{"formula": "4H-silicon carbide", "case": "C-F pair (CSi–FC), 4H polytype, charge +2, spin 1/2, on the hexagonal site of Si and the quasi-cubic site of C, about Cs symmetry, nucleus: C with 4 Si at 1.88 to 1.89 Å, 4.42 Å from the atom with the most spin, mean of 2 alike", "xc": "r²SCAN on HSE06 geometries", "Voronoi spin population of the atom [electrons]": 0.017}
{"formula": "diamond cubic Si", "sg": "Fd-3m", "case": "C on Si's site next to Te on Si's site, charge +1, spin 1/2, about C3v symmetry, nucleus: Si with 4 Si at 2.35 to 2.36 Å, 8.29 Å from the atom with the most spin, mean of 3 alike", "xc": "PBEsol on HSE06 geometries", "remark": "sensitive to the k-mesh", "Voronoi spin population of the atom [electrons]": 0.004}
{"formula": "rutile TiO2", "sg": "P42/mnm", "case": "Al on Ti's site next to F on O's site, charge -1, spin 1/2, about C1 symmetry, nucleus: F with 1 Al at 1.91 Å and 2 Ti at 2.18 to 2.20 Å, part of the defect, 4.44 Å from the atom with the most spin", "xc": "r²SCAN on HSE06 geometries", "Voronoi spin population of the atom [electrons]": 0.000}
{"formula": "α-quartz silica", "case": "Cd substituting for Si (CdSi), charge +1, spin 3/2, about C1 symmetry, nucleus: Cd with 5 O at 2.02 to 2.49 Å, part of the defect, 3.08 Å from the atom with the most spin", "xc": "hybrid DFT (HSE06)", "remark": "a lower, rearranged state exists", "Voronoi spin population of the atom [electrons]": 0.002, "integrated s spin density inside the atomic PAW sphere [electrons]": -0.006, "p-orbital spin population in the atom's PAW sphere [electrons]": -0.007, "Nd↑ − Nd↓ in the atom's PAW sphere [electrons]": 0.011, "f component of the site's PAW-sphere spin magnetisation [electrons]": 0.001}
{"formula": "α-germanium", "case": "Hg at a substitutional site (HgGe), at the measured lattice, charge -1, spin 1/2, about Cs symmetry, nucleus: Ge with 4 Ge at 2.43 to 2.46 Å, 6.26 Å from the atom with the most spin", "xc": "PBEsol on HSE06 geometries", "remark": "probably depends on the cell's size; sensitive to the k-mesh", "Voronoi spin population of the atom [electrons]": 0.014}
{"formula": "o-hafnium oxide", "sg": "Pca2_1", "case": "Ti-Y pair (TiHf–YHf), charge 0, spin 1/2, about C1 symmetry, nucleus: Hf with 7 O at 2.03 to 2.25 Å, 2.25 Å from the atom with the most spin", "xc": "r²SCAN on HSE06 geometries", "remark": "a lower, rearranged state exists; the electron may be partly the host's own", "Voronoi spin population of the atom [electrons]": -0.005}
{"formula": "zinc-blende SiGe", "sg": "F-43m", "case": "interstitial Co, an ordered alloy, charge 0, spin 3/2, about Td symmetry, nucleus: Si with 4 Ge at 2.40 Å, 4.61 Å from the atom with the most spin, mean of 12 alike", "xc": "r²SCAN on HSE06 geometries", "Voronoi spin population of the atom [electrons]": 0.022}
{"formula": "wurtzite zinc oxide", "sg": "P6_3mc", "case": "Re substituting for Zn (ReZn), charge +3, spin 1, about C3v symmetry, nucleus: Re with 5 O at 1.86 to 2.10 Å, part of the defect and with the most spin", "xc": "PBEsol on HSE06 geometries", "Voronoi spin population of the atom [electrons]": 1.333}